Computed values

1. non-crystalline InGaZnO4 formed by cooling at 3 kelvin per picosecond, Ga atom (bonded to 4 O; 2.72 Å from the defect) at an O vacancy (charge +2; the missing O was bonded to 3 Ga; nearest metals Ga at 1.7 Å, Ga at 2.1 Å, Ga at 2.7 Å, Ga at 2.7 Å and In at 3.3 Å): HSE06 on r2SCAN geometries (remark: such values missed their lab check; a learned potential made the glass; includes a lasting rearrangement of the glass) ⁷¹Ga quadrupolar coupling constant C_Q -11.4 MHz